DFT results

1. Mg2SiO4 in Cmc21, Cr substituting for Si, 1 in 6: r2SCAN+rVV10 total magnetic moment per cell 2 Bohr magnetons, largest local magnetic moment (spin contribution) 1.775 Bohr magnetons
2. tetragonal BaCaCuBiO5 in P4mm, N incorporated on the O sublattice (N_{O}) (4-fold site), 1 of 20 replaced: HSE06 (remark: doubtful) total magnetic moment per cell 3.909 Bohr magnetons, largest local magnetic moment (spin contribution) 0.733 Bohr magnetons
3. tetragonal Mg3Sn5O8 in P4mm, Ga incorporated on the Sn sublattice (Ga_{Sn}) (site 1 of 4), 1 of 10 replaced: r2SCAN+rVV10 total magnetic moment per cell 1 Bohr magnetons, largest local magnetic moment (spin contribution) 0.122 Bohr magnetons
4. zinc tetracyanidoborate, neutral C-on-N antisite defect (C_{N}) (site 2 of 2) in a sheet, 19-atom host supercell: PBEsol total magnetic moment per cell 1 Bohr magnetons, largest local magnetic moment (spin contribution) 0.171 Bohr magnetons
5. tetragonal VIr, Ni incorporated on the vanadium sublattice (Ni_{V}), 1 of 16 replaced: PBEsol (remark: doubtful) total magnetic moment per cell 1.845 Bohr magnetons
6. orthorhombic CaYCuSTe2 in Cmcm, Bi incorporated on the Te sublattice (Bi_{Te}), 1 of 12 replaced: PBEsol (remark: doubtful) total magnetic moment per cell 0.064 Bohr magnetons, largest local magnetic moment (spin contribution) 0.012 Bohr magnetons
7. SrGe2I6, neutral Ge-on-I antisite defect (Ge_{I}) (next to 1 Ge and 2 Sr) in a sheet, 27-atom host supercell: GAM total magnetic moment per cell 3 Bohr magnetons, largest local magnetic moment (spin contribution) 0.817 Bohr magnetons
8. rhombohedral KScS2 in R-3m, As incorporated on the S sublattice (As_{S}), 1 of 14 replaced: LDA (remark: doubtful: the moment doesn't fit the electron count, so bands are partly filled on this k-mesh) total magnetic moment per cell 0.623 Bohr magnetons, largest local magnetic moment (spin contribution) 0.130 Bohr magnetons
9. wurtz-stannite MgCu2SiS4, Ta incorporated on the Cu sublattice (Ta_{Cu}), 1 of 8 replaced: LDA total magnetic moment per cell 1.921 Bohr magnetons, largest local magnetic moment (spin contribution) 0.778 Bohr magnetons
10. Ta2VO6 in P42/mnm, Au substituting for Ta, 1 in 8: PBEsol (remark: not the ground state) total magnetic moment per cell 8 Bohr magnetons, largest local magnetic moment (spin contribution) 1.677 Bohr magnetons
11. KCdBiCl6 in P312, neutral Cl interstitial, 27-atom cell: mBEEF total magnetic moment per cell 1 Bohr magnetons, largest local magnetic moment (spin contribution) 0.439 Bohr magnetons
12. stannite Cu2HgGeS4, Si incorporated on the Hg sublattice (Si_{Hg}), 1 of 4 replaced: PBEsol (remark: doubtful: the moment doesn't fit the electron count, so bands are partly filled on this k-mesh) total magnetic moment per cell 0.510 Bohr magnetons, largest local magnetic moment (spin contribution) 0.042 Bohr magnetons
13. trigonal AuAgF6 in P312, neutral Cu interstitial defect (Cu_{i}), 24-atom host supercell: PBEsol total magnetic moment per cell 0.968 Bohr magnetons, largest local magnetic moment (spin contribution) 0.428 Bohr magnetons
14. HfTi2Pt4Sb4 in I-42m, Nb substituting for Ti, 1 in 8: r2SCAN+D3(BJ)-ATM (remark: doubtful: the moment doesn't fit the electron count, so bands are partly filled on this k-mesh) total magnetic moment per cell 0.750 Bohr magnetons, largest local magnetic moment (spin contribution) 0.433 Bohr magnetons
15. GaSF in Pnnm, P substituting for S, 1 in 8: rVV10 total magnetic moment per cell 1 Bohr magnetons, largest local magnetic moment (spin contribution) 0.469 Bohr magnetons
16. hexagonal RaPdO3 in P63mc, Ag incorporated on the Pd sublattice (Ag_{Pd}), 1 of 6 replaced: TASK total magnetic moment per cell 1.001 Bohr magnetons, largest local magnetic moment (spin contribution) 0.306 Bohr magnetons